Simulation summary

| Formula | Case | Method | Remark | ΔE_seg of the lowest-energy segregation site vs. the most stable bulk Rh site (negative = favourable) [eV] |
|---|---|---|---|---|
| Ti at the Σ11 (113)[11̄0] symmetric tilt grain boundary in fcc Rh | 1.19 solute atoms per nm² | DFT-r2SCAN | this method missed its lab check | -0.05 |